Simulation summary

the indium chromium nickel selenide InCr4NiSe8 in F-43m (+0.75% uniaxial strain along [001]) was studied in BEEF-vdW (remark: doubtful), where its magnetic moment equals 0.8 μB per atom.

Within DFT-PBEsol, Co4PtNi4 intermetallic in I4/mmm (+2.4% uniaxial strain along [100]) is found to have a magnetic moment of 1.1 μB per atom.

CoPt6Al intermetallic in P4/mmm was studied in DFT-PBEsol, where its magnetic moment equals 0.0 μB per atom.

MnFeNi4Ga2 in P4/mmm (+3% uniaxial strain along [001]) was studied in MGGAC, where its magnetic moment equals 1.1 μB per atom.

Within DFT-HSE06, the titanium niobium chromium nitride TiNb2CrN4 in R3m is found to have a magnetic moment of 0.3 μB per atom.

Within HSEsol, Fe6BSi2 in P-62m is found to have a magnetic moment of 1.6 μB per atom.

Within DFT (LDA), CrCo4Ga3 intermetallic in P4/mmm (at 8 GPa) is found to have a magnetic moment of 0.4 μB per atom. As measured, CoCr0.25Ga0.75 (alloy) at ambient pressure has a saturation moment per atom of 0.35 μB (0 K, quenched, bulk magnetic measurements).

Within DFT (LDA), FeTeCl7 in P1 is found to have a magnetic moment of 0.6 μB per atom.